Simulation summary

Cr4Mn2CAs (P-3m1) | r2SCAN meta-GGA | elastic stiffness constant C33: 402.6 GPa | elastic stiffness constant C44: 55.62 GPa | VRH Poisson's ratio: 0.322 | longitudinal sound speed in the polycrystalline material: 6.432 km s⁻¹ | transverse wave speed c_T in a polycrystalline solid: 3.298 km s⁻¹ | Debye temperature Θ_D from the average sound velocity: 490.4 K